| crystal | system | functional | remark | result |
|---|---|---|---|---|
| InGaZnO4 in a low-density amorphous state at 5.53 g/cm³ | O atom (bonded to 1 In, 1 Ga and 2 Zn; 3.91 Å from the defect) at an O vacancy (charge +2; the missing O was bonded to 3 Ga and 1 Zn; nearest metals Ga at 2.1 Å, Zn at 2.3 Å, Ga at 2.4 Å, Ga at 2.4 Å and Ga at 3.1 Å) | DFT-r2SCAN | such values missed their lab check; a learned potential made the glass | C_Q (e²qQ/h) of ¹⁷O -1.97 MHz; quadrupolar asymmetry 0.76 |
| amorphous In-Zn oxide (In:Zn = 1:3) | O atom (bonded to 4 Zn; to 1 In and 3 Zn without the defect; 3.47 Å from the defect) at an O vacancy (charge 0; the missing O was bonded to 2 In and 2 Zn; nearest metals In at 1.7 Å, Zn at 2.3 Å, In at 2.5 Å, Zn at 2.6 Å and Zn at 3.1 Å) | HSE06 on r2SCAN geometries | such values missed their lab check; a learned potential made the glass; it may ionize in a larger cell; includes a lasting rearrangement of the glass | C_Q (e²qQ/h) of ¹⁷O -2.20 MHz |
| a-InGaZnO (In:Ga:Zn = 3:1:1) | O atom (bonded to 2 In and 1 Zn at 1.88 to 2.09 Å), defect-free, quenched sample 2 | LAK on r2SCAN geometries | such values missed their lab check; a learned potential made the glass | C_Q (e²qQ/h) of ¹⁷O 5.05 MHz |
| amorphous In-Ga-Zn oxide (In:Ga:Zn = 5:1:3) | O atom (bonded to 1 In, 1 Ga and 2 Zn; to 1 Ga and 2 Zn without the defect; 2.88 Å from the defect) at an O vacancy holding two H (charge 0; as two H on metals; the missing O was bonded to 2 In and 1 Zn; nearest metals In at 2.1 Å, In at 2.1 Å, Zn at 2.2 Å, In at 3.2 Å and Zn at 3.2 Å) | DFT-r2SCAN | such values missed their lab check; a learned potential made the glass; the sign means little, as η is near 1 | C_Q (e²qQ/h) of ¹⁷O -2.50 MHz; quadrupolar asymmetry 1 |
| a-InGaZnO (In:Ga:Zn = 4:1:1) | O atom (bonded to 3 In and 1 Ga at 1.94 to 2.55 Å), defect-free, quenched sample 4 | r2SCAN with semicore states | such values missed their lab check; a learned potential made the glass | C_Q (e²qQ/h) of ¹⁷O 3.03 MHz |
| amorphous In-Ga-Zn oxide (In:Ga:Zn = 2:1:2) | O atom (bonded to 2 In, 1 Ga and 1 Zn at 1.88 to 2.34 Å), defect-free, quenched sample 2 | LAK on r2SCAN geometries | such values missed their lab check; a learned potential made the glass | C_Q (e²qQ/h) of ¹⁷O 1.62 MHz |
| a-InGaZnO (In:Ga:Zn = 1:1:2) | O atom (bonded to 1 In and 2 Ga; 3.05 Å from the defect) at an O vacancy holding two H (charge +2; as one H on metal and a hydroxyl; the missing O was bonded to 1 In, 1 Ga and 2 Zn; nearest metals In at 2.0 Å, Zn at 2.2 Å, Zn at 2.4 Å, Ga at 2.6 Å and Zn at 3.5 Å) | LAK on r2SCAN geometries | such values missed their lab check; a learned potential made the glass; includes a lasting rearrangement of the glass | C_Q (e²qQ/h) of ¹⁷O 5.31 MHz |
| a-InGaZnO (In:Ga:Zn = 5:1:6) | O atom (bonded to 2 In, 1 Ga and 1 Zn at 1.86 to 2.34 Å), defect-free, quenched sample 4 | LAK on r2SCAN geometries | such values missed their lab check; a learned potential made the glass | C_Q (e²qQ/h) of ¹⁷O -2.96 MHz |
| amorphous Ga-Zn mixed oxide with a molar Ga-to-Zn ratio of 2:1 | O atom (bonded to 2 Ga and 1 Zn; 3.10 Å from the defect) at interstitial H (charge +1; as a hydroxyl; nearest metals Ga at 2.4 Å, Zn at 2.5 Å, Ga at 2.7 Å, Ga at 2.8 Å and Zn at 2.8 Å) | DFT-r2SCAN | such values missed their lab check; a learned potential made the glass | C_Q (e²qQ/h) of ¹⁷O 5.39 MHz; quadrupolar asymmetry 0.68 |
| amorphous In-Zn oxide (In:Zn = 2:1) | O atom (bonded to 3 In; 2.72 Å from the defect) at an O vacancy holding one H (charge +1; as H on metal; the missing O was bonded to 3 In and 1 Zn; nearest metals Zn at 1.8 Å, In at 2.1 Å, In at 2.3 Å, In at 2.6 Å and In at 3.4 Å) | DFT-r2SCAN | such values missed their lab check; a learned potential made the glass | C_Q (e²qQ/h) of ¹⁷O -4.19 MHz; quadrupolar asymmetry 0.74 |
| a-InGaZnO (In:Ga:Zn = 4:2:3) | O atom (bonded to 1 In and 2 Ga at 1.82 to 2.09 Å), defect-free, quenched sample 5 | LAK on r2SCAN geometries | such values missed their lab check; a learned potential made the glass | C_Q (e²qQ/h) of ¹⁷O 5.26 MHz |
| amorphous In-Ga-Zn oxide (In:Ga:Zn = 1:3:2) | O atom (bonded to 1 In, 2 Ga and 1 Zn at 1.86 to 2.20 Å), defect-free, quenched sample 2 | HSE06 on r2SCAN geometries | such values missed their lab check; a learned potential made the glass | C_Q (e²qQ/h) of ¹⁷O -3.32 MHz |
| amorphous In-Zn oxide (In:Zn = 1:5) | O atom (bonded to 1 In and 3 Zn; 2.51 Å from the defect) at an O vacancy holding two H (charge +2; as one H on metal and a hydroxyl; the missing O was bonded to 1 In and 3 Zn; nearest metals Zn at 1.9 Å, Zn at 2.2 Å, In at 2.3 Å, Zn at 2.8 Å and Zn at 3.1 Å) | DFT-r2SCAN | such values missed their lab check; a learned potential made the glass; the sign means little, as η is near 1 | C_Q (e²qQ/h) of ¹⁷O 2.63 MHz; quadrupolar asymmetry 0.93 |
| a-InGaZnO (In:Ga:Zn = 2:1:1) | O atom (bonded to 3 In; 2.98 Å from the defect) at an O vacancy holding one H (charge +1; as H on metal; the missing O was bonded to 1 In, 1 Ga and 1 Zn; nearest metals Ga at 1.7 Å, Zn at 2.1 Å, In at 2.1 Å, In at 3.6 Å and In at 3.8 Å) | HSE06 on r2SCAN geometries | such values missed their lab check; a learned potential made the glass | C_Q (e²qQ/h) of ¹⁷O 5.51 MHz |
| amorphous Ga2O3 | O atom (bonded to 3 Ga; 2.89 Å from the defect) (the higher in coupling of 2 such) at an O vacancy (charge 0; the missing O was bonded to 4 Ga; nearest metals Ga at 1.4 Å, Ga at 2.0 Å, Ga at 2.1 Å, Ga at 2.2 Å and Ga at 3.4 Å) | HSE06 on r2SCAN geometries | such values missed their lab check; a learned potential made the glass | C_Q (e²qQ/h) of ¹⁷O 5.89 MHz |
| a-InGaZnO (In:Ga:Zn = 3:2:1) | O atom (bonded to 1 In, 1 Ga and 1 Zn at 1.86 to 2.13 Å), defect-free, quenched sample 1 | DFT-r2SCAN | such values missed their lab check; a learned potential made the glass | C_Q (e²qQ/h) of ¹⁷O 5.07 MHz; quadrupolar asymmetry 0.15 |
| amorphous Ga-Zn oxide (Ga:Zn = 1:1) | O atom (bonded to 1 Ga and 2 Zn at 1.78 to 1.91 Å), defect-free, quenched sample 1 | DFT-r2SCAN | such values missed their lab check; a learned potential made the glass; the sign means little, as η is near 1 | C_Q (e²qQ/h) of ¹⁷O -4.92 MHz; quadrupolar asymmetry 0.96 |
| amorphous In-Ga oxide (In:Ga = 1:5) | O atom (bonded to 2 In and 2 Ga; 3.95 Å from the defect) at interstitial H (charge -1; as a hydroxyl; nearest metals Ga at 2.4 Å, Ga at 2.7 Å, In at 2.7 Å, Ga at 2.9 Å and Ga at 3.6 Å) | LAK on r2SCAN geometries | such values missed their lab check; a learned potential made the glass; metals trap two of the electrons, and in HSE06 such forms are almost never as stable as charge +1; includes a lasting rearrangement of the glass; the sign means little, as η is near 1 | C_Q (e²qQ/h) of ¹⁷O -4.05 MHz |
| amorphous Ga-Zn oxide (Ga:Zn = 1:2) | O atom (bonded to 3 Zn at 1.88 to 1.90 Å), defect-free, quenched sample 1 | r2SCAN with semicore states | such values missed their lab check; a learned potential made the glass | C_Q (e²qQ/h) of ¹⁷O 3.92 MHz |
| amorphous In-Ga oxide (In:Ga = 2:1) | O atom (bonded to 4 In at 2.12 to 2.27 Å), defect-free, quenched sample 2 | r2SCAN with semicore states | such values missed their lab check; a learned potential made the glass | C_Q (e²qQ/h) of ¹⁷O 2.60 MHz |
| a-InGaZnO (In:Ga:Zn = 1:2:1) | O atom (bonded to 1 In and 2 Zn; to 1 In, 1 Ga and 2 Zn without the defect; 2.49 Å from the defect) at an O vacancy holding two H (charge +2; as one H on metal and a hydroxyl; the missing O was bonded to 2 In, 1 Ga and 1 Zn; nearest metals Zn at 2.0 Å, Ga at 2.1 Å, In at 2.5 Å, In at 2.9 Å and Ga at 3.2 Å) | LAK on r2SCAN geometries | such values missed their lab check; a learned potential made the glass | C_Q (e²qQ/h) of ¹⁷O 4.64 MHz |
| a-InGaZnO (In:Ga:Zn = 1:4:1) | O atom (bonded to 1 In, 1 Ga and 1 Zn; 3.08 Å from the defect) at interstitial H (charge +1; as a hydroxyl; nearest metals In at 2.5 Å, In at 2.7 Å, Ga at 3.0 Å, In at 3.2 Å and In at 3.3 Å) | DFT-r2SCAN | such values missed their lab check; a learned potential made the glass | C_Q (e²qQ/h) of ¹⁷O 5.25 MHz; quadrupolar asymmetry 0.58 |
| a-InGaZnO (In:Ga:Zn = 1:1:4) | O atom (bonded to 2 In and 2 Zn at 1.98 to 2.32 Å), defect-free, quenched sample 3 | LAK on r2SCAN geometries | such values missed their lab check; a learned potential made the glass | C_Q (e²qQ/h) of ¹⁷O 1.60 MHz |
| a-InGaZnO (In:Ga:Zn = 3:1:2) | O atom (bonded to 1 Ga and 3 Zn; 3.36 Å from the defect) at an O vacancy holding one H (charge +1; as H on metal; the missing O was bonded to 3 In; nearest metals In at 2.1 Å, In at 2.2 Å, In at 2.6 Å, Zn at 3.3 Å and Zn at 3.5 Å) | LAK on r2SCAN geometries | such values missed their lab check; a learned potential made the glass | C_Q (e²qQ/h) of ¹⁷O -3.35 MHz |